Q: What does DFT-r2SCAN give for V_O with added N near the a-HfO₂/a-In₂O₃ interface (distance from interface 1 into the amorphous In₂O₃: 2.4 Å) (remark: one site in one model; a metastable level in HSE06; the glass itself may hold the carrier; includes a wider rearrangement of the stack; the same calculation in HSE06 missed its lab check)?
A: The transition level above valence band of amorphous In2O3 (+3/+2) is 0.67 eV.